## TaSbO5 (Pm)
LDA results
E_form: -2.4 eV atom⁻¹

## tetragonal NbO₄W (I4̄m2, No. 119)
SCAN results
density of states within about 0.2 eV of the Fermi energy: 0.219 states/eV per atom

## Cs2RbAgF6 (Fm-3m)
r2SCAN results
E_form: -2.3 eV atom⁻¹

## cubic GeLi₃ (Fm3̄m, No. 225)
PBEsol results
K0: 34 GPa